Computed values

At the SevenNet-0 (machine-learned potential) level, the Mn-Fe-Al compound Mn₂FeAl₃ in P4/mmm, no. 123 (+2.25% [001]/[110] shear strain) (remark: without LO-TO splitting) shows a highest zone-center phonon of 305 cm⁻¹.
At the AM05 level, rocksaline MgMoN₂ (remark: without LO-TO splitting) shows a highest zone-center phonon of 785 cm⁻¹.
At the HSE06 hybrid DFT level, MgHg₂S₃ (magnesium mercury sulfide) in Cc, no. 9 (uniaxial strain ∥ [010]: +3.6%, transverse dimensions constant) (remark: without LO-TO splitting) shows a highest zone-center phonon of 317 cm⁻¹.
At the r²SCAN+D3(BJ) level, chalcopyrite silver aluminium sulfide in I4̄2d, no. 122 (remark: without LO-TO splitting) shows a highest zone-center phonon of 451 cm⁻¹.
According to DFT-LDA, cobalt phosphoselenide in P2₁3, no. 198 (remark: without LO-TO splitting) has a highest zone-center phonon of 398 cm⁻¹.
At the DFT (PBEsol) level, In₃Al₂As₃Sb₂ in R3m, no. 160 (biaxially strained by +1.5% in the (101̄0) plane) (remark: without LO-TO splitting) shows a highest zone-center phonon of 342 cm⁻¹.
At the r2SCAN meta-GGA level, Cd3SSe2 in Imm2 (remark: without LO-TO splitting) shows a highest zone-center phonon of 266 cm⁻¹.
At the r2SCAN meta-GGA level, emplectite CuBiS₂ (under 1.5 GPa pressure) (remark: without LO-TO splitting) shows a highest zone-center phonon of 332 cm⁻¹.
At the rigid-ion Morse (force field) level, MgGe₂O₅ in Cmcm, no. 63 (remark: without LO-TO splitting) shows a highest zone-center phonon of 926 cm⁻¹.
At the MACE-MPA-0 (machine-learned potential) level, Cd4Hg2S4TeSe in P1 (remark: without LO-TO splitting) shows a highest zone-center phonon of 252 cm⁻¹.
According to r2SCAN meta-GGA, Bi2GeO5 in Cmc21 (remark: without LO-TO splitting) has a highest zone-center phonon of 855 cm⁻¹.
At the SevenNet-l3i5 (machine-learned potential) level, Co₃Si (cobalt silicide) in Pm3̄m, no. 221 (remark: without LO-TO splitting) shows a highest zone-center phonon of 297 cm⁻¹.
At the DFT (PBEsol) level, HgBe₅S₃Se₃ in P3m1, no. 156 (remark: without LO-TO splitting) shows a highest zone-center phonon of 626 cm⁻¹.
According to SevenNet-0 (machine-learned potential), the Ir-Au compound Ir₃Au in R3̄m, no. 166 ((0001)-plane biaxial strain: +2%, cell clamped out of plane) (remark: without LO-TO splitting) has a highest zone-center phonon of 144 cm⁻¹.
At the r²SCAN+D3(BJ) level, Ta3NbS8 in R-3m (remark: without LO-TO splitting) shows a highest zone-center phonon of 384 cm⁻¹.
At the PET-OMAD-S (machine-learned potential) level, InAlPSb in P222₁, no. 17 (remark: without LO-TO splitting) shows a highest zone-center phonon of 372 cm⁻¹.